| compound | space group | case | functional | volume [Å³/atom] |
|---|---|---|---|---|
| K2CdSnI6 | R3 | - | GGA-PBEsol | 41 |
| Ca2GeS3 | C2/c | - | GGA-PBEsol | 22 |
| Sb4SeTe5 | Imm2 | at 4.5 GPa | r2SCAN-L | 29 |
| L12 FePd3 | - | at 7.5 GPa | SevenNet-l3i5 (machine-learned potential) | 14 |
| Mn2CoSi3 | Cmmm | +3% uniaxial strain along [100] | r²SCAN | 14 |
| PtNO2F6 | Cmmm | +1.6% uniaxial strain along [010] | r2SCAN+D3(BJ) | 13 |
| AlB5N6 | P3m1 | -2.4% biaxial strain in the (10-10) plane | r²SCAN | 6 |
| Cs2K2Zn4Sb3P | Cm | +1.6% uniaxial strain along [001] | SevenNet-0+D3(BJ) (machine-learned potential) | 31 |
| Pb3CGe2 | P-4m2 | - | r²SCAN | 27 |
| Ni2HfSi | Pmma | - | r²SCAN | 13 |
| Ta11Cr | Cmmm | +0.8% biaxial strain in the (100) plane | PET-OMat-S (machine-learned potential) | 18 |
| Na2SnCl4 | Cmmm | - | SCAN+rVV10 | 25 |
| PbAs4Se7 | P-3m1 | - | r2SCAN+rVV10 | 24 |
| Mg3Cd5S8 | R3m | - | MACE-MPA-0 (machine-learned potential) | 25 |
| Au2GaSn2 | Cmc21 | - | SevenNet-l3i5 (machine-learned potential) | 25 |
| DyCuPb | F-43m | - | r²SCAN | 23 |